Computed values

Calculations on Cs2Sr2PuO6 (C2/m) with DFT (r2SCAN) yield a convex hull distance ΔE_hull of 27 meV atom⁻¹, a cohesive energy of the solid of 4.91 eV/atom, a ρ of 5.53 g cm⁻³ and a formation enthalpy with spin-orbit coupling of -2.662 eV/atom.

With r2SCAN shifted to the HSE06 gap, we obtain for K2PbNpO6 (Fm-3m) a direct-transition absorption coefficient α(589 nm) of 0.00 per μm and an ideal PCE at 0.5 μm absorber thickness (direct transitions only) of 2.6 %.